DFT results

compound; symmetry; system; functional; volume [Å³ per atom]
K2LiScI2Br4; I4/m; biaxial ε∥ = -0.75%, (110) plane; DFT-r2SCAN; 32
AlY2LuO6; P3m1; -; DFT-HSE06; 12